Simulation summary

Ti₃TaAl₂N₂ (P3̄m1) / PBEsol / V/N 13.1 Å³ per atom
CoIn₈ (P6̄2m), -1.5% biaxial strain in the (0001) plane / r2SCAN / electronic density of states near the Fermi level (within about 0.2 eV) 0.463 states/eV per atom / average of the two in-plane principal stresses (tension taken as positive) -1.243 GPa
C₁₂H₁₂Cl₄AuN₂ (P1̄) / rVV10 / V/N 11.7 Å³ per atom
W2CrMn (Fm-3m) / AM05 / elastic stiffness constant C44 124.0 GPa / νH 0.317 / longitudinal acoustic velocity (polycrystalline average) 5.703 km s⁻¹ / S-wave velocity of the polycrystalline material 2.952 km s⁻¹ / Debye temperature from elastic constants 416.5 K
Be₄OsGe (F4̄3m) / LDA / electronic density of states near the Fermi level (within about 0.2 eV) 0.177 states/eV per atom
Cu₅Au₅Sn₂ (P2) / r2SCAN / V/N 15.8 Å³ per atom
Ir₃Co₄Rh (P4mm), at 4.5 GPa / r2SCAN / V/N 12.4 Å³ per atom
La6PAs5 (C2/m), +4.5% shear strain between [001] and [010] / PBEsol / calculated electronic band gap 0.00 eV